gaseous Co(acac)2, acac: acetylacetonate | PBE0-D3(BJ) | μ 0.01 D | highest occupied molecular orbital energy -6.49 eV | calculated HOMO/LUMO gap, ΔE(H-L) 5.32 eV | zero-point energy 593.3 kJ/mol | standard entropy S° at 298 K 562 J/(mol K)
gas-phase dissociative ionization e⁻ + Ta(NtBu)(NEt2)2 → Ta(NtBu)(NEt2) + NEt2⁺ (rearranged) + 2 e⁻ | PBE0-D3(BJ)//ωB97X-D3(BJ) (remark: not checked against measurements) | thermodynamic threshold energy at 0 K 9.10 eV
antipolar orthorhombic (Pbca) ZrO2 with Si on 12.5% of the cation sites, with the dopants filling adjacent cation planes in turn, normal to the polar phase's c axis, fully relaxed Zr₂₈Si₄O₆₄ supercell | r2SCAN+rVV10 (remark: not checked against measurements) | shortest edge length of the pseudo-cubic unit cell 5.020 Å | intermediate pseudo-cubic cell parameter 5.050 Å | longest pseudocubic lattice parameter 5.225 Å
gas-phase reaction Ru(cyclo[CHCHCHCHN])(EtCp) + Si(NH2)4 → Ru(EtCp)(NH2) + Si(NH2)3(cyclo[NCHCHCHCH]), second reactant: a molecular model of an amino group; surface modeled: silicon nitride | ωB97X-D3(BJ) | S(TS) − ΣS(isolated starting reactants) at 298 K and 1 bar for step 1 of 2 on the singlet path -181.7 J/(mol K) | zero-point vibrational energy (ZPVE) of the transition state relative to the separated reactants for singlet step 1 of 2 3.2 kJ/mol
gaseous CoI(CO)3⁻, doublet, anion of: tricarbonyliodocobalt | ωB97X-D3(BJ) | minimum Hirshfeld spin population on a single CO ligand -0.04 | highest Hirshfeld spin population on one carbonyl ligand -0.01
surface-bound SiHN(CH₃)₂ on silicon-terminated NiSi₂(111) | rev-vdW-DF2 (remark: this method missed its lab check) | energy of formation from CH₄(g), NH₃(g), SiH₄(g) and H₂(g) 0.70 eV
reaction Al(CF₃)₃(g) + e⁻ → Al(CF₃)₂(g) + CF₃⁻(g) | PBE0-D3(BJ)//ωB97X-D3(BJ) (remark: not checked against measurements) | thermodynamic threshold energy at 0 K 1.47 eV
rock salt Al₀.₇₅Sc₀.₂₅N whose anion sites are 6.25% O and whose cation sites are 2.08% vacant, the vacancies compensating the O, relaxed lattice parameters and positions (zero stress), one Al₃₅Sc₁₂N₄₅O₃ SQS, no configurational averaging | r2SCAN+rVV10 | effective coordination number of aluminum 5.9 | mean interatomic distance from Al to its bonded neighbors 2.050 Å | effective coordination number of scandium 5.9 | mean interatomic distance from Sc to its bonded neighbors 2.144 Å | effective coordination number of nitrogen 5.8 | mean interatomic distance from N to its bonded neighbors 2.069 Å
3C-SiC, As on the C site (As_C), charge +1, defect conc. 1E20 cm-3, w/o free-carrier scattering | r2SCAN + T-matrix and Boltzmann transport (remark: this method missed its lab check on dopants that give free carriers; the defect's scattering is probably a little low; may not be converged in the phonon mesh) | κ_lat at 300 K with the defect modeled as a pure force-constant perturbation 364 W/m-K
bare NiAl (110) substrate, C atom (bonded to 3 H and Si; one of 3 alike) of intact adsorbed SiHMe3, surface coverage 1.08 nm⁻² | r2SCAN on r2SCAN+rVV10 geometries | Q_Bader of C (ground state) -0.78 e
amorphous SiO2 with 2.1 OSiMe3 and 2.1 OH per nm², band of the rock of CH3 bonded to Si (mixed with the antisymmetric Si-C stretch of CH3 bonded to Si; motion of the slab's own bonds; the 3rd highest in wavenumber of 3 such; 10 modes per cell), 1.5 nm² cell | r2SCAN+rVV10 (remark: such values missed their lab check in r2SCAN+rVV10; one small patch, and a learned potential made the glass; less sure, as it couples to atoms that were held) | intensity-weighted centroid of the harmonic frequencies 692 1/cm | ν̃_harm with H replaced by ²H 565 1/cm
diamond cubic Si (Fd-3m), interstitial Sc, charge 0, spin 3/2, about Td symmetry | DD-PBE0 on HSE06 geometries (remark: the ground state is unsure; sensitive to the k-mesh) | combined contribution of all scandium atoms to the net spin magnetisation 0.59 electrons | combined contribution of all silicon atoms to the net spin magnetisation 2.41 electrons
amorphous In-Ga-Zn oxide (In:Ga:Zn = 1:1:4), O atom (neighbours Zn at 1.94 Å (which has 4 O), Zn at 1.95 Å (4 O), Zn at 2.01 Å (4 O), Zn at 2.02 Å (3 O); 2.6 Å from the defect) at an O vacancy (charge 0; the missing O was bonded to 1 In and 3 Zn; nearest metals Zn at 1.5 Å, Zn at 1.7 Å, In at 1.9 Å, Zn at 2.5 Å and Zn at 3.6 Å) | r2SCAN with half a core hole (remark: such values missed their lab check; a learned potential made the glass) | ΔE_onset (O K-edge XAS, relative to the same atom without the defect) -0.14 eV | O K-edge XAS centroid shift vs. the same atom in the defect-free structure -0.29 eV
bare Ru(0001), reaction [C5H7O2]* + Ru(PhEt)(Et-chd) → [C5H7O2]Ru(PhEt)* + Et-chd (Ru(PhEt)(Et-chd) = (1-ethyl-1,4-cyclohexadiene)(ethylbenzene)ruthenium) at a full inhibitor layer of acetylacetone (enol) (bound by Hacac → C5H7O2* + ½ H2; 2.5 per nm²), 1.57 nm² cell | optB88-vdW//r2SCAN+rVV10 (remark: not checked against measurements; from a constrained structure, not a true saddle; the constraint may raise the top; the true top may be higher) | TS energy relative to separated reactants 1.41 eV | ΔE‡ (from the adsorbed state) 2.65 eV
hexagonal La₂O₃ (P3̄m1), lanthanum–oxygen divacancy (V_La–V_O), charge -1, on the O site with 4 La at 2.37 to 2.45 Å, atom: O with 3 La at 2.28 to 2.33 Å, 2.5 Å from the defect | PBEsol ΔSCF on r2SCAN geometries (remark: such values missed their lab check) | oxygen 1s core-electron binding energy minus its value at the same site in the defect-free lattice -0.52 eV | O 1s core-level shift with respect to the site-averaged pristine bulk value -0.39 eV
a Si vacancy with added H near the interface of SiO2 on the polar faces of 4H-SiC, 3.2 Å into the 4H-SiC from interface 1, the Si face, (0001), of 4H-SiC against SiO2 | TASK (remark: one site in one model; a metastable level in HSE06; the passivant doesn't stay bonded at the defect; the defect moves or rebonds away from this site; the same calculation in HSE06 missed its lab check) | thermodynamic charge-state transition energy (+3/+2) measured from the valence band top of 4H-SiC 0.40 eV